First-principles data

Task: estimate the HSE result for Sb on the Ge site in GeSeS in P2₁/c.
Answer: (+1/0) donor level above the valence band 1.30 eV, (+1/0) donor level below the conduction band 1.31 eV, (0/-1) acceptor level above the valence band 1.55 eV and (0/-1) acceptor level below the conduction band 1.06 eV

Q: What does r²SCAN give for the C15 YIr₂(100) surface in Fd3̄m (terminated by half a plane of Ir over Y)?
A: The E_vac − EF is 3.94 eV.

Task: estimate the r²SCAN result for the (010) surface of TiGeSi in Fdd2 (ending in TiGeSi over TiGeSi).
Answer: E_vac − EF 3.78 eV

Task: estimate the r²SCAN result for YZr3N4 in Cmmm.
Answer: Zr–N nearest-neighbor distance 2.27 Å and Y–N nearest-neighbor distance 2.38 Å